crystal	symmetry	case	theory	result
MgAgCl3	P-31m	(10-10) surface, 17.0 Å film	r2SCAN	surface energy 0.25 J/m²
Sc5Hf3N8	R-3m	S substituting for N (next to 3 Hf and 3 Sc), 1 in 16	r2SCAN	density of states within about 0.4 eV of the Fermi level 0.223 states/eV per atom